Calculated properties

Calculations on CCCC(ads) → CCC(ads) + C(ads) on Ru(10$\bar{1}$5) with RPBE//rev-vdW-DF2 (remark: not checked against measurements) yield an energy of reaction with all species adsorbed separately of -0.13 eV.
Calculations on the reaction [C2H3O2]* + Hf(OtBu)4 → OtBu* + [C2H3O2]Hf(OtBu)3 (Hf(OtBu)4 = tetrakis(tert-butoxo)hafnium) at a full inhibitor layer of acetic acid (bound by AcOH + NH2* → C2H3O2* + NH3; 4.3 per nm²), less one molecule per cell, on amorphous Si3N4 with 4.3 NH2 and 4.3 NH per nm² (1.16 nm² cell) with HSE06-D3(BJ)//r2SCAN+rVV10 (remark: not checked against measurements; its edge-sharing tetrahedra may be unusually reactive; one patch of a glass that a learned potential made; the slab has a lower form) yield a ΔE$_{rxn}$ (separated reactants → adsorbed products) of -0.86 eV and a reaction energy to the fully separated products, referenced to the separated reactants of -0.41 eV.
With r2SCAN+rVV10//rev-vdW-DF2, we obtain for hydrogen abstraction from NH$_3$* by acac*, yielding NH$_2$* and Hacac*, on Mo(111) (Hacac: acetylacetone (enol), acac: acetylacetonate) (remark: not checked against measurements) an energy of reaction with all species adsorbed separately of 0.37 eV.
Calculations on the reaction [C6H4N3]H* + HfCp(NMe2)3 → [C6H4N3]Hf(C5H5)(NMe2)2* + HNMe2 (HfCp(NMe2)3 = (cyclopentadienyl)tris(dimethylamido)hafnium) at a full inhibitor layer of benzotriazole (bound by benzotriazole → C6H5N3*; 2.0 per nm²) on clean (110) surface of tungsten (1.48 nm² cell) with r2SCAN+rVV10 (remark: not checked against measurements) yield a reaction energy to the fully separated products, referenced to the separated reactants of -0.76 eV.
With r2SCAN+rVV10, we obtain for the reaction O-H* + Hf(MeCp)2Me(OMe) → O-Hf(MeCp)2Me* + MeOH (Hf(MeCp)2Me(OMe) = methoxo(methyl)bis(methylcyclopentadienyl)hafnium) at a full inhibitor layer of butylphosphonic acid (bound by BuPO3H2 + OH* → PC4H10O3* + H2O; 3.4 per nm²) on OH-terminated amorphous SiO$_2$ (4.1 OH nm⁻²) (1.45 nm² cell) (remark: not checked against measurements; a spectator ligand has slipped on or left its metal; one patch of a glass that a learned potential made; the slab has a lower form) a ΔE$_{rxn}$ (separated reactants → adsorbed products) of 2.30 eV.
With HSE06-D3(BJ)//r2SCAN+rVV10, we obtain for the reaction O-H* + Hf(NMe2)4 → O-Hf(NMe2)3* + HNMe2 (Hf(NMe2)4 = tetrakis(dimethylamido)hafnium) at a full inhibitor layer of acetic acid (bound by AcOH + OH* → C2H3O2* + H2O; 3.9 per nm²), less one molecule per cell, on OH-terminated amorphous Ta$_2$O$_5$ (4.7 OH nm⁻²) (1.27 nm² cell) (remark: not checked against measurements; one patch of a glass that a learned potential made; the separated products may be too high; the slab has a lower form) a reaction energy to the fully separated products, referenced to the separated reactants of -1.81 eV.
With optB88-vdW//rev-vdW-DF2, we obtain for the fragmentation of Cu(111)-bound SiHOC(CF$_3$)(CHC(CF$_3$)(O)) into SiH and hexafluoroacetylacetonate (hfac) adsorbates (hfac: hexafluoroacetylacetonate) (remark: not checked against measurements) an energy of reaction with all species adsorbed separately of 0.42 eV.
Calculations on splitting of CCHCHCHCCCH$_2$CO* into co-products CH$_2$CCCHCHCHC* and CO* on the (211) face of rhodium with rev-vdW-DF2 (remark: not checked against measurements) yield an energy of reaction with all species adsorbed separately of -0.89 eV.